Computed values

Compound  Case  Method  Remark  Result
Mg substituting for Ni at the Σ5 (310)[001] symmetric tilt grain boundary in CsCl-type NiAl  substituting for Ni 2.0 Å from the boundary plane, one solute atom per 0.78 nm²  DFT-r2SCAN  not checked against measurements  segregation energy E_seg (zero: solute substituting in bulk NiAl, negative: bound) -0.39 eV
Si substituting for Ni at the coincidence interface of NiAl(110) with Ta-terminated WC-type TaN(0001)  one solute atom per 1.51 nm², matched at 13:20 surface cells, rotated by 16.1°, TaN strained by 1.5% and -0.6%  DFT-r2SCAN  not checked against measurements; an idealized interface, with no sites tried inside the TaN  energy change on moving the solute from a substitutional site in bulk NiAl to the most stable segregation site -1.42 eV
Si on the Ni site at the coincidence interface between NiAl(110) and O-terminated α-quartz SiO2(0001)  solute replacing the most compressed Ni atom, one per 1.74 nm², 15:8 surface-cell coincidence, 30° rotation, strain on SiO2 2.9% and 0.8%  DFT-r2SCAN  not checked against measurements; an idealized interface, with no sites tried inside the SiO2; the partner has distorted  segregation energy E_seg (zero: solute substituting in bulk NiAl, negative: bound) -1.46 eV